According to rev-vdW-DF2, iPrOH adsorbed on bare Co(0001) (not dissociated, surface concentration 1.19E14 cm-2) has a d_min(O_ads-Co_surf) of 2.16 Å.